{"formula": "clean Mo(110) surface", "case": "reaction SiMe2(nBu)(NMe2) → SiMe2(nBu)* + NMe2* (SiMe2(nBu)(NMe2) = butyl(dimethylamino)dimethylsilane), surface cell area 1.12 nm²", "xc": "RPBE//r2SCAN+rVV10", "remark": "r2SCAN+rVV10 missed its lab check on barriers; crowded by its periodic images", "activation barrier relative to the adsorbed state [eV]": 0.88, "transition-state energy relative to the separated reactants [eV]": 1.61}
{"formula": "clean Si0.5Ge0.5(100)-p(2×2) with buckled dimers", "case": "reaction Si2H6 → SiH2(SiH3)* + H*, surface cell area 1.22 nm²", "xc": "HSE06-D3(BJ)//r2SCAN+rVV10", "remark": "r2SCAN+rVV10 missed its lab check on barriers; a lower path may exist; one random arrangement of the alloy", "activation barrier relative to the adsorbed state [eV]": 0.32, "transition-state energy relative to the separated reactants [eV]": -0.50}
{"formula": "fluorinated wurtzite ZnO(10-10), with 11.9 F per nm²", "case": "ligand transfer F* + AlH(CH3)2 → H* + AlF(CH3)2, which hands H to a top Zn atom (originally bonded to 4 F and 1 O), 1.34 nm² cell", "xc": "RPBE//r2SCAN+rVV10", "remark": "r2SCAN+rVV10 missed its lab check on barriers; a lower path may exist; the surface is metastable, as it has a lower form", "Ea from the adsorbed state [eV]": 0.36, "transition-state energy relative to the separated reactants [eV]": -0.59, "barrier for the reverse step, starting from the adsorbed products [eV]": 1.02, "effective barrier including desorption, defined as the largest rise from any state to a later state [eV]": 0.64}
{"formula": "methylated amorphous SiO2 (a model of SiOCH), with 2.8 Si-CH3 and 1.4 OH per nm², carrying the product of O-H* + RuCp2 → O-Ru(C5H5)* + CpH", "case": "reaction Ru(C5H5)* + H2 → RuH(C5H5)* + H* (with that H on an atom that held the fragment), surface cell area 1.45 nm²", "xc": "optB88-vdW//r2SCAN+rVV10", "remark": "not checked against measurements; one patch of a glass that a learned potential made; the slab may have a lower form", "activation barrier relative to the adsorbed state [eV]": 0.98, "transition-state energy relative to the separated reactants [eV]": 0.63, "E(adsorbed products) − E(separated reactants) [eV]": 0.54}
{"formula": "H-covered Si(001)-2×1, strained by +3.0% in its plane", "case": "reaction H* + H* → H2(g) (recombinative desorption) at the two atoms of one dimer (Si-H and Si-H), 2.51 nm² cell", "xc": "rev-vdW-DF2//r2SCAN+rVV10", "remark": "r2SCAN+rVV10 missed its lab check on barriers", "Ea [eV]": 2.50, "ΔE‡_rev (adsorbed products) [eV]": 0.61}
{"formula": "a-Si3N4 with 4.3 NH2/nm² and 4.3 NH/nm²", "case": "reaction N-H* + WCl5 → N-WCl4* + HCl, surface cell area 1.16 nm²", "xc": "r2SCAN+rVV10", "remark": "this method missed its lab check on barriers; includes a surface proton's move; its edge-sharing tetrahedra may be unusually reactive; one patch of a glass that a learned potential made; other bonds change too; the slab has a lower form", "activation barrier relative to the adsorbed state [eV]": 0.84}
{"formula": "Pt(111) clean surface", "case": "reaction Ru(dmbd)(CO)3 → Ru(dmbd)(CO)2* + CO* (dissociative adsorption; dmbd = 2,3-dimethylbutadiene), 1.07 nm² supercell", "xc": "rev-vdW-DF2//r2SCAN+rVV10", "remark": "r2SCAN+rVV10 missed its lab check on barriers; its electronic state is in doubt", "Ea from the adsorbed state [eV]": 0.13, "transition-state energy relative to the separated reactants [eV]": -2.27, "energy barrier of the reverse step [eV]": 0.72}
{"formula": "Cl-covered Ge(111)", "case": "reaction H(g) + Cl* → HCl(g) (abstraction by a radical) at a surface Ge atom, 1.25 nm² cell", "xc": "r2SCAN+rVV10", "remark": "this method missed its lab check on barriers", "Ea from the adsorbed state [eV]": 0.04, "transition-state energy relative to the separated reactants [eV]": 0.00, "ΔE‡_rev (adsorbed products) [eV]": 1.08, "energetic span of the reaction path, desorption included (largest rise from any state to a later one) [eV]": 0.14}
{"formula": "clean Ru(0001) surface", "case": "reaction tBuCOOH → O2CtBu* + H* (by O-H scission; tBuCOOH = pivalic acid), surface cell area 1.01 nm²", "xc": "rev-vdW-DF2//r2SCAN+rVV10", "remark": "r2SCAN+rVV10 missed its lab check on barriers", "activation barrier relative to the adsorbed state [eV]": 0.39, "transition-state energy relative to the separated reactants [eV]": -0.66}
{"formula": "bare TiN(100)", "case": "reaction [C2H5S]* + Ru(tmm)(CO)3 → [C2H5S]Ru(tmm)(CO)2* + CO (Ru(tmm)(CO)3 = tricarbonyl(trimethylenemethane)ruthenium) at a full inhibitor layer of ethanethiol (bound by EtSH → C2H5S* + ½ H2; 5.0 per nm²), 1.78 nm² cell", "xc": "rev-vdW-DF2//r2SCAN+rVV10", "remark": "not checked against measurements; an unconfirmed saddle; its electronic state is in doubt; other bonds change too", "activation barrier relative to the adsorbed state [eV]": 2.23}
{"formula": "a-HfO2 (6.7 OH/nm²)", "case": "reaction O-H* + SiMe3(NEt2) → O-SiMe3* + HNEt2 (SiMe3(NEt2) = (diethylamino)trimethylsilane), surface cell area 1.19 nm²", "xc": "ωB97M-V//r2SCAN+rVV10", "remark": "r2SCAN+rVV10 missed its lab check on barriers; one patch of a glass that a learned potential made; the saddle covers only part of the step", "activation barrier relative to the adsorbed state [eV]": 0.80, "transition-state energy relative to the separated reactants [eV]": -0.35}
{"formula": "Al2O3 (amorphous, 7.2 surface F per nm²)", "case": "reaction F* + aniline → NHPh* + HF, surface cell area 1.11 nm²", "xc": "HSE06-D3(BJ)//r2SCAN+rVV10", "remark": "r2SCAN+rVV10 missed its lab check on barriers; includes a rearrangement of the surface; one patch of a glass that a learned potential made; the slab has a lower form", "activation barrier relative to the adsorbed state [eV]": 2.25}
{"formula": "otherwise H-covered diamond(001)-2×1", "case": "reaction C2H4(g) → C2H4* (addition to dangling bonds; one C atom bonds to the bare site) at a bare C atom, with an H-terminated C neighbour, 1.01 nm² supercell", "xc": "HSE06-D3(BJ)//r2SCAN+rVV10", "remark": "r2SCAN+rVV10 missed its lab check on barriers", "Ea from the adsorbed state [eV]": 0.14, "transition-state energy relative to the separated reactants [eV]": -0.05, "energy barrier of the reverse step [eV]": 1.14, "ΔE‡_overall, largest rise from any state to a subsequent one [eV]": 0.14}
{"formula": "clean Cu(111) surface", "case": "reaction HfCp2Me2 → Hf(C5H5)2Me* + Me* (HfCp2Me2 = bis(cyclopentadienyl)dimethylhafnium), surface cell area 0.88 nm²", "xc": "optB88-vdW//r2SCAN+rVV10", "remark": "r2SCAN+rVV10 missed its lab check on barriers; a lower path may exist", "activation barrier relative to the adsorbed state [eV]": 0.96, "transition-state energy relative to the separated reactants [eV]": 0.09}
{"formula": "bare GaAs(111)B-(2×2)", "case": "reaction H2(g) → H* + H* (dissociative adsorption) at two atoms of one trimer (bare As and bare As), 1.66 nm² supercell", "xc": "HSE06-D3(BJ)//r2SCAN+rVV10", "remark": "r2SCAN+rVV10 missed its lab check on barriers", "Ea from the adsorbed state [eV]": 2.12, "transition-state energy relative to the separated reactants [eV]": 2.04, "energy barrier of the reverse step [eV]": 1.96}
{"formula": "clean Si(001)-2×1, strained by +1.5% in its plane", "case": "reaction Sb (second layer) + Si (top layer) → Sb (top layer) + Si (second layer) (direct exchange between the top two layers; the two bonded atoms swap places directly, with no adatom or vacancy to help), 2.44 nm² cell", "xc": "RPBE//r2SCAN+rVV10", "remark": "not checked against measurements; a bare dimer is flat rather than buckled in some state; its electronic state is in doubt; on this stretched face a flat dimer may be lower", "Ea [eV]": 0.89}